DFT results

compound & system & functional & remark & result \\
\hline
clean (110) surface of tungsten & reaction Hf(NEtMe)4 → C12H31HfN4* + H* (by C-H scission; Hf(NEtMe)4 = tetrakis(ethylmethylamido)hafnium) at a full inhibitor layer of butanethiol (bound by BuSH → C4H9S* + ½ H2; 6.1 per nm²), less one molecule per cell,, slab cell with a surface area of 1.48 nm² & r2SCAN+rVV10 & the reference layer relaxed to a lower form & Bader partial charge on the reacting C atom in the transition-state structure -0.22 e; Bader partial charge on the reacting H atom in the transition-state structure -0.21 e \\
O-precovered Ru(0001) (θ = 0.25 ML, hcp hollows, 2×2 structure) & reaction Ru(tmm)(CO)3 → Ru(tmm)(CO)2* + CO* (Ru(tmm)(CO)3 = tricarbonyl(trimethylenemethane)ruthenium) at a full inhibitor layer of (dimethylamino)trimethylsilane (bound by SiMe3(NMe2) → SiC3H9* + C2H6N*; 1.1 per nm²), less one molecule per cell,, slab cell with a surface area of 1.76 nm² & r2SCAN+rVV10 & - & Bader partial charge on the reacting C atom in the transition-state structure 0.80 e \\